Calculated properties

[r²SCAN+rVV10] Sc3IrS6 in Fdd2: shear modulus = 36 GPa, Young's modulus = 92 GPa
[HSE] AgBi₂TaTe₂O₁₀ in P1̄: volume = 15 Å³/atom
[r²SCAN] KGaTi3O8 in P2/m: computed band gap = 3.1 eV
[r²SCAN+rVV10] ruthenium tin telluride Ru₂SnTe in Pmn2₁: volume = 18 Å³/atom